Within r2SCAN, Cu3Zn2Al [Cmmm] (on the lattice of Au3Zn2Al) is found to have a theoretical band gap of 0.00 eV.

ordered Zn0.5Hg0.5Se [P3m1] was studied in r2SCAN+SOC, where its volume equals 25.9 Å³/atom.

Y4HfZrN6 [C2/m] was studied in r2SCAN, where its volume equals 13.5 Å³/atom.

NbRh2Hg [I4/mmm] (+1% biaxial strain in the (001) plane) was studied in PBEsol (remark: without LO-TO splitting), where its highest zone-center phonon equals 183 cm-1.

Within HSE06, Y5SbBi4 [Immm] is found to have a theoretical band gap of 0.00 eV.

Within HSE06+BSE, magnesium germanium nitride (MgGeN2) [I-42d] (-3.6% biaxial strain in the (110) plane) is found to have a refractive index at 589 nm with excitons of 2.307.

Within r2SCANh, CsYSTe [R3m] is found to have a theoretical band gap of 2.07 eV.

LaAgBi2 [P4/nmm] was studied in PBEsol, where its volume equals 27.2 Å³/atom.

MoBr6 [R-3] was studied in PBEsol+DMFT, where its largest lasting moment of a d shell in the paramagnet equals 0.090 μB and its largest instantaneous moment of a d shell equals 1.769 μB.

InGa2AlP4 [P-42m] (+0.5% biaxial strain in the (001) plane) was studied in PBEsol, where its lowest optical phonon at the zone centre (negative if imaginary) equals 78.60 cm⁻¹.

CsRbNa2BrCl3 [Cm] was studied in HSE06, where its theoretical smallest direct gap equals 5.353 eV.

Within r2SCAN, Al3NP2 [P-4m2] (+3% uniaxial strain along [001]) is found to have a lowest optical phonon at the zone centre (negative if imaginary) of 101.3 cm⁻¹, a mean lattice thermal conductivity at 300 K of 33.11 W/(m K), a lattice thermal conductivity across the c axis at 300 K of 37.90 W/(m K), a lattice thermal conductivity along the c axis at 300 K of 23.54 W/(m K) and a mean lattice thermal conductivity at 300 K with a single isotope of each element of 33.12 W/(m K).